| Crystal | Symmetry | System | Method | Solution energy of Ta referenced to its chemical potential at saturation [eV] | Change in supercell volume due to one Ta atom [Å³] |
|---|---|---|---|---|---|
| Zr2AlC MAX phase | P63/mmc | dilute Ta solute | r²SCAN | 0.01 | -6.2 |